{"formula": "the reaction SiH3Br* → SiH2Br* + H* on Mo(111)", "xc": "RPBE//rev-vdW-DF2", "remark": "it probably has a faster way to split", "forward barrier Ea,fwd, referenced to the adsorbed reactant [eV]": 0.03, "transition-state energy relative to the gas-phase reactant [eV]": -1.24}
{"formula": "the reaction SiH3OC(CH3)(CHC(CH3)(O))* → acac* + SiH3* on Co(0001)", "case": "acac: acetylacetonate", "xc": "optB88-vdW//rev-vdW-DF2", "remark": "the same calculation in rev-vdW-DF2 missed its lab check; a lower, chelated state may have been missed; the path may rise further; it probably has a faster way to split; only an estimate, as no saddle converged; further bonds break past the saddle", "forward barrier Ea,fwd, referenced to the adsorbed reactant [eV]": 0.12}
{"formula": "CH3CH2NHCH3* → CH3NHCH2CH2* + H* on Ni/Si-terminated NiSi(111)", "xc": "r2SCAN+rVV10//rev-vdW-DF2", "remark": "the same calculation in rev-vdW-DF2 missed its lab check", "forward barrier Ea,fwd, referenced to the adsorbed reactant [eV]": 1.38, "transition-state energy relative to the gas-phase reactant [eV]": -0.41}
{"formula": "Ti(CH3)I3* → TiI3* + CH3* on Al-terminated Al3Ti(110)", "xc": "r2SCAN+rVV10//rev-vdW-DF2", "remark": "the same calculation in rev-vdW-DF2 missed its lab check; may include the slab's own magnetism", "forward barrier Ea,fwd, referenced to the adsorbed reactant [eV]": 0.35}